InGa3P2Sb2 (space group Cc)
functional: DFT-PBEsol
ΔHf: -0.14 eV atom⁻¹

ZrGeSeTe3 (space group No. 36)
functional: rev-vdW-DF2
mean atomic volume: 28.8 A^3/atom